Calculated properties

AuCs$_2$P (Cmcm); r2SCAN; E$_f$: -0.58 eV per atom
AlTaB(100) surface (Cmcm), film 4.9 angstroms in thickness; HSE06; theoretical band gap: 0.00 eV
ScInS2, (11-20) film, about 7 Å thick (on the ordered crystal's own axes), with Te for the outermost S; HSE06; theoretical band gap: 1.40 eV
InCu$_6$Si (Pmm2), neutral Cu$_\text{Si}$ center, supercell of 32 atoms; r2SCAN; density of electronic states g(E) within roughly 0.4 eV on either side of the Fermi level: 0.287 states/eV per atom